Computed values

Crystal & System & Functional & Distance between the Ir and C atoms of the bond being broken [Å] & MBO(Ir–C) for the breaking bond & Distance between the Al and C atoms of the bond being broken [Å] & MBO(Al–C) for the breaking bond & Forming Ir–C bond length [Å] & Mayer bond index for the forming Ir-C bond \\
\hline
the transition state of the gas-phase ligand exchange Ir(cod)Cp + Al(CH3)3 → Ir(CH3)(cod) + Al(CH3)2Cp & singlet path; cod: 1,5-cyclooctadiene & ωB97X-D3(BJ) & 2.17 & 1.06 & 2.56 & 0.24 & 2.12 & 0.94 \\